Calculated properties

Compound & Space group & Theory & Result \\
\hline
MoZr$_{2}$HfN$_{4}$ & Pmmm, no. 47 & PBEsol & density of states N(E) averaged over approximately E$_{F}$ ± 0.2 eV 0.382 states/eV per atom; Voigt–Reuss–Hill shear modulus 115.2 GPa; Young's modulus E in the Hill approximation 304.7 GPa; Poisson's ratio (Voigt–Reuss–Hill average) 0.323; longitudinal wave speed c$_{L}$ in a polycrystal 6.810 km/s; transverse acoustic velocity v$_{T}$ in polycrystalline form 3.484 km/s \\
TaNi3Al2 & P4/mmm & r2SCAN & density of states N(E) averaged over approximately E$_{F}$ ± 0.2 eV 0.645 states/eV per atom; Drude plasma energy ħω_p averaged over directions 6.406 eV; bare in-plane plasma frequency ω$_{p}$,ab 7.011 eV; c-axis unscreened plasma energy 4.980 eV; direction-averaged resistivity scaling figure of merit (ρ$_{0λ}$) 6.862 10⁻¹⁶ Ω m²; basal-plane ρλ 5.670 10⁻¹⁶ Ω m² \\